{"formula": "InSc2YN", "sg": "No. 123", "case": "+1.5% uniaxial strain along [110]", "xc": "DFT-LDA", "remark": "without LO-TO splitting", "highest-frequency Γ mode without LO–TO splitting [cm⁻¹]": 505}